the orthorhombic Ba$_{2}$Bi$_{2}$Sn (001) surface [Immm] (slab thickness = 15.3 Å) was studied in r²SCAN, where its electronic DOS in a window of about ±0.2 eV centered on the Fermi energy equals 0.548 states/eV per atom.

Ca2Ir2Al3 [C2/m] was studied in PBEsol, where its electronic DOS in a window of about ±0.2 eV centered on the Fermi energy equals 0.459 states/eV per atom, its Voigt–Reuss–Hill shear modulus equals 44.75 GPa, its isotropic Young's modulus in the Voigt–Reuss–Hill (VRH) scheme equals 113.7 GPa, its Poisson's ratio (Voigt–Reuss–Hill average) equals 0.270, its longitudinal sound velocity v$_{l}$ (polycrystalline) equals 4.622 km/s and its aggregate shear-wave velocity V$_{S}$ equals 2.595 km/s.

the orthorhombic CoTi (001) surface [Cmcm] (slab thickness = 4.0 Å) was studied in r²SCAN, where its electronic DOS in a window of about ±0.2 eV centered on the Fermi energy equals 0.898 states/eV per atom.

Within GAM, hexagonal Ge$_{2}$PtTi$_{6}$ [P$\bar{6}$2m] is found to have an electronic DOS in a window of about ±0.2 eV centered on the Fermi energy of 0.877 states/eV per atom.

rhombohedral N$_{4}$Ti$_{2}$VZr [R$\bar{3}$m] was studied in PBEsol, where its electronic DOS in a window of about ±0.2 eV centered on the Fermi energy equals 0.464 states/eV per atom, its Voigt–Reuss–Hill shear modulus equals 182.3 GPa, its isotropic Young's modulus in the Voigt–Reuss–Hill (VRH) scheme equals 453.9 GPa, its elastic modulus C$_{11}$ equals 516.5 GPa, its elastic modulus C$_{12}$ equals 161.1 GPa and its elastic modulus C$_{13}$ equals 203.1 GPa.

the tetragonal Cu$_{2}$MnPt (100) surface [I4/mmm] (slab thickness = 5.5 Å) was studied in HSE06, where its electronic DOS in a window of about ±0.2 eV centered on the Fermi energy equals 0.335 states/eV per atom, its spin polarization near E$_{F}$ equals -11.78 % and its largest on-site spin moment equals 4.548 μ_B.

the hexagonal Co$_{3}$Zn (11$\bar{2}$0) surface [P$\bar{6}$m2] (slab thickness = 5.0 Å) was studied in r²SCAN, where its electronic DOS in a window of about ±0.2 eV centered on the Fermi energy equals 0.674 states/eV per atom and its largest on-site spin moment equals 2.086 μ_B.

Within vdW-DF-cx, the trigonal C$_{2}$Hf$_{3}$N (10$\bar{1}$0) surface [P$\bar{3}$m1] (slab thickness = 8.4 Å) is found to have an electronic DOS in a window of about ±0.2 eV centered on the Fermi energy of 0.547 states/eV per atom.